DFT results

crystal & system & method & remark & energy of mixing from Bi3SbTe6 and Bi3SbSe6 as such sheets [meV/atom] \\
\hline
Bi$_3$SbTe$_4$Se$_2$ & nanosheet & DFT-PBE & doubtful: it includes the strain energy of another functional's geometry & 12.37 \\